Calculated properties

Formula  Case  Method  Remark  Result
GaP:Ge (F-43m, N_Ge = 7.7×10²⁰ cm⁻³, 3.12% of P sites)  periodic array of neutral dopants, at the undoped r2SCAN lattice, no spin-orbit coupling  DFT (r2SCAN)  not checked against measurements  dopant scattering potential for holes (rms matrix element times cell volume, between states 0.58 Å⁻¹ apart and 0.27 eV from the band edge) 110 eV Å³
AlAs:Cd (F-43m, N_Cd = 6.8×10²⁰ cm⁻³, 3.12% of Al sites)  periodic array of neutral dopants, at the undoped r2SCAN lattice, no spin-orbit coupling  HSE06 on r2SCAN geometries  not checked against measurements  dopant scattering potential for holes (rms matrix element times cell volume, between states 0.55 Å⁻¹ apart and 0.17 eV from the band edge) 100 eV Å³
GaAlAs2 (P-4m2) with Zn on 12.5% of the Al sites (1.4×10²¹ cm⁻³)  ordered alloy, periodic array of neutral dopants, at the undoped r2SCAN lattice, no spin-orbit coupling  HSE06 on r2SCAN geometries  not checked against measurements  dopant scattering potential for holes (rms matrix element times cell volume, between states 0.78 Å⁻¹ apart and 0.23 eV from the band edge) 80 eV Å³
CdTe:As (F-43m, N_As = 4.5×10²⁰ cm⁻³, 3.12% of Te sites)  periodic array of neutral dopants, at the undoped r2SCAN+rVV10 lattice, no spin-orbit coupling  LAK on r2SCAN geometries  not checked against measurements  dopant scattering potential for holes (rms matrix element times cell volume, between states 0.48 Å⁻¹ apart and 0.18 eV from the band edge) 76 eV Å³
BAs (F-43m) with 6.25% of the B atoms replaced by Mg (2.3×10²¹ cm⁻³)  periodic array of neutral dopants, at the undoped r2SCAN lattice, no spin-orbit coupling  HSE06 on r2SCAN geometries  not checked against measurements  dopant scattering potential for holes (rms matrix element times cell volume, between states 0.93 Å⁻¹ apart and 0.52 eV from the band edge) 160 eV Å³
BAs (F-43m) with 6.25% of the As atoms replaced by Si (2.3×10²¹ cm⁻³)  periodic array of neutral dopants, at the undoped r2SCAN lattice, no spin-orbit coupling  LAK on r2SCAN geometries  not checked against measurements  dopant scattering potential for holes (rms matrix element times cell volume, between states 0.93 Å⁻¹ apart and 0.52 eV from the band edge) 59 eV Å³
AlAs:Zn (F-43m, N_Zn = 6.8×10²⁰ cm⁻³, 3.12% of Al sites)  periodic array of neutral dopants, at the undoped r2SCAN lattice, no spin-orbit coupling  LAK on r2SCAN geometries  not checked against measurements  dopant scattering potential for holes (rms matrix element times cell volume, between states 0.55 Å⁻¹ apart and 0.17 eV from the band edge) 71 eV Å³
SiGe:Be (F-43m, N_Be = 7.3×10²⁰ cm⁻³, 3.12% of Ge sites)  ordered alloy, periodic array of neutral dopants, at the undoped r2SCAN lattice, no spin-orbit coupling  DFT (r2SCAN)  not checked against measurements  dopant scattering potential for holes (rms matrix element times cell volume, between states 0.57 Å⁻¹ apart and 0.34 eV from the band edge) 80 eV Å³
GaSb (F-43m) with Si on 1.56% of the Sb sites (2.7×10²⁰ cm⁻³)  periodic array of neutral dopants, at the undoped r2SCAN+rVV10 lattice, no spin-orbit coupling  DFT (r2SCAN)  not checked against measurements  dopant scattering potential for holes (rms matrix element times cell volume, between states 0.45 Å⁻¹ apart and 0.22 eV from the band edge) 25 eV Å³
InSb (F-43m) with Be on 1.56% of the In sites (2.3×10²⁰ cm⁻³)  periodic array of neutral dopants, at the undoped r2SCAN+rVV10 lattice, no spin-orbit coupling  TASK on r2SCAN geometries  not checked against measurements  dopant scattering potential for holes (rms matrix element times cell volume, between states 0.42 Å⁻¹ apart and 0.18 eV from the band edge) 22 eV Å³
AlSb (F-43m) with Be on 3.12% of the Al sites (5.4×10²⁰ cm⁻³)  periodic array of neutral dopants, at the undoped r2SCAN+rVV10 lattice, no spin-orbit coupling  HSE06 on r2SCAN geometries  not checked against measurements  dopant scattering potential for holes (rms matrix element times cell volume, between states 0.51 Å⁻¹ apart and 0.21 eV from the band edge) 31 eV Å³
InSb:Zn (F-43m, N_Zn = 4.5×10²⁰ cm⁻³, 3.12% of In sites)  periodic array of neutral dopants, at the undoped r2SCAN+rVV10 lattice, no spin-orbit coupling  TASK on r2SCAN geometries  not checked against measurements  dopant scattering potential for holes (rms matrix element times cell volume, between states 0.48 Å⁻¹ apart and 0.25 eV from the band edge) 33 eV Å³